Calculated properties

We ran HSE06 on C₁₄H₃₂CaN₁₀O₁₆ (P-1) and found that its computed band gap Eg is 3.27 eV.
When MgTiNi₂ (P4/mmm) is calculated with r²SCAN, the ε1 at 633 nm is 4.8 and the imaginary part of the dielectric function at 633 nm is 13.
We ran r2SCAN+U on Ba₄InPu₃O₁₂ (P-1) and found that its minimum Pu–O interatomic distance is 2.11 Å, its minimum In–O interatomic distance is 2.17 Å and its minimum Ba–O interatomic distance is 2.79 Å.
When Mg₂TaRh₅B₂ (P4/mbm) is calculated with r²SCAN, the E_form is -0.61 eV/atom.
When C₈H₉CuF₈N₄Sb (P4/nmm) is calculated with r2SCAN+rVV10, the B/G is 3.90, the longitudinal wave speed cL is 4.39 km/s, the transverse speed of sound is 1.92 km/s, the Debye-averaged speed of sound is 2.17 km/s, the Debye temp. is 299 K and the minimum lattice thermal conductivity κ_min is 0.98 W m⁻¹ K⁻¹.
When DyCuPb (P6₃/mmc) is calculated with r²SCAN, the Dy 5d electron count per atom (filled states) is 2.1, the centre of gravity of the occupied Dy 5d states with respect to the Fermi energy is -2.35 eV, the Cu 3d electron count per atom (filled states) is 9.7, the centre of gravity of the occupied Cu 3d states with respect to the Fermi energy is -3.16 eV, the Pb 6s electron count per atom (filled states) is 1.5 and the centre of gravity of the occupied Pb 6s states with respect to the Fermi energy is -9.44 eV.
We ran r2SCAN+rVV10 on KLaHg₂Cl₈ (P-1) and found that its energy above hull (E_hull) is 100 meV per atom, its crystal binding energy relative to isolated atoms is 3.10 eV/atom, its ρ_calc is 4.00 g/cm³ and its formation energy per atom including spin-orbit coupling is -1.673 eV/atom.
We ran r2SCAN+U+rVV10 on BaMnO₂At (Cmcm) and found that its energy above hull (E_hull) is 6 meV per atom, its ρ_calc is 5.90 g/cm³ and its formation energy per atom including spin-orbit coupling is -2.183 eV/atom.